DFT (r2SCAN) gives a H–S defect pair ($\mathrm{H_{i}}$–$\mathrm{S_{P}}$) in gallium phosphide (charge 0, C3v symmetry, atom: the defect's H, with 1 Ga as neighbours) an on-site force constant along the stiffest axis (all other atoms fixed) of 10.5 eV/Å², an on-site IFC (intermediate axis, other atoms fixed) of 2.45 eV/Å², an on-site force constant along the softest direction (all other atoms fixed) of 2.44 eV/Å² and a H − D isotopic difference in harmonic zero-point vibrational energy (ZPVE) of 60 meV.
DFT (r2SCAN) predicts that a Ga atom (bonded to 4 O; to 5 O without the defect; 3.70 Å from the defect) at an O vacancy (charge 0; the missing O was bonded to 1 In and 2 Ga; nearest metals Ga at 1.3 Å, Ga at 1.4 Å, In at 2.6 Å, Ga at 3.3 Å and In at 3.7 Å) in amorphous indium-gallium oxide (1:5 In:Ga) (remark: such values missed their lab check; a learned potential made the glass; the sign means little, as η is near 1) has a ⁷¹Ga NMR quadrupolar coupling parameter C_Q of -16.1 MHz and a quadrupolar asymmetry parameter η$_{Q}$ of 0.90.
LAK on r2SCAN geometries predicts that an O atom (neighbours Ga at 1.75 Å (which has 4 O), Zn at 1.90 Å (4 O), In at 2.16 Å (4 O); 3.3 Å from the defect) at an O vacancy with one H 2.5 Å away (charge -1; as H on metal; the missing O was bonded to 2 In and 2 Zn; the metals nearest to the vacant site are In at 1.7 Å, Zn at 1.8 Å, In at 2.1 Å, Zn at 2.3 Å and Ga at 3.4 Å) in amorphous InGaZnO4 of low density (5.24 g/cm³) (remark: such values missed their lab check; a learned potential made the glass; it may ionize in a larger cell; metals trap two of the electrons, and in HSE06 such forms are almost never as stable as charge +1) has an electric quadrupole coupling constant C_Q of the O-17 nucleus of 4.29 MHz and a quadrupolar asymmetry parameter η$_{Q}$ of 0.60.
HSE06 on r2SCAN geometries gives an In atom (bonded to 6 O at 2.08 to 2.39 Å) in amorphous indium-gallium oxide (1:2 In:Ga) (non-defective cell, melt-quench realization 3) (remark: such values missed their lab check, which had only other elements; a learned potential made the glass) a quadrupole coupling constant C_Q of ¹¹⁵In of -128 MHz.
DFT (r2SCAN) gives an O atom (bonded to 1 In and 2 Ga; to 3 In and 1 Ga without the defect; 1.88 Å from the defect) at an O vacancy (charge +2; the missing O was bonded to 2 In and 2 Ga; nearest metals Ga at 2.0 Å, Ga at 2.1 Å, In at 2.6 Å, In at 2.7 Å and In at 3.6 Å) in amorphous indium-gallium oxide (3:1 In:Ga) (remark: not checked against measurements; a learned potential made the glass; without the cell's charged background, about 0.2 eV higher per unit of positive charge; with the core hole its sign may differ) an O 1s binding energy shift in the initial-state approximation, relative to the O mean in the pristine film of 0.48 eV and an initial-state chemical shift of the O 1s XPS binding energy from the same atom's defect-free value of 0.45 eV.
ωB97X-D3(BJ) gives InCl$_{3}$ + SiH(CH$_{3}$)$_{3}$ → InHCl$_{2}$ + SiCl(CH$_{3}$)$_{3}$ (gas-phase ligand exchange) an In–H internuclear separation for the new bond in the first-listed product of 1.69 Å, a MBO of the newly formed In–H bond in product 1 of 0.95, a Hirshfeld charge of In in the first product of 0.62 e, a d(Si–Cl) of the new bond in the second product of 2.08 Å, a MBO of the newly formed Si–Cl bond in product 2 of 1.09 and a net charge on Si in the second product from Hirshfeld population analysis of 0.39 e.
DFT (r2SCAN) gives fcc rhodium(111) electrodes sandwiching roughly 10 Å of melt-quenched W$_{2}$N (selected as lowest-energy of 3 small samples, stacking from the bottom, close-packed rows parallel, aligned leads) (remark: this method missed its lab check; a learned potential made the glass; it has moments that may be an artifact) an unrelaxed work of separation at the weakest rigid cut of 3.72 J m⁻², a relaxed separation work at the cut weakest under rigid separation of 3.60 J m⁻², a rigid work of adhesion of the bottom Rh/W$_{2}$N interface of 5.69 J m⁻² and a rigid W$_{sep}$ at the W$_{2}$N/upper Rh interface of 5.93 J m⁻².
RPBE//rev-vdW-DF2 predicts that an adlayer of atomic Al on Al/Cu-terminated η2-CuAl(001) (axes b < c < a) (slab area 1.23 × 10⁻¹⁴ cm² per cell) (remark: not checked against measurements) has an integral formation energy per adsorbate at 0.8 nm⁻², Al(s) reference of 0.23 eV, an integral formation energy per adsorbate at 2.4 nm⁻², Al(s) reference of 0.03 eV, an integral formation energy per adsorbate at 4.1 nm⁻², Al(s) reference of 0.02 eV, an integral formation energy per adsorbate at 6.5 nm⁻², Al(s) reference of 0.02 eV, an integral formation energy per adsorbate at 8.1 nm⁻², Al(s) reference of 0.02 eV and an integral formation energy per adsorbate at 10.6 nm⁻², Al(s) reference of 0.02 eV.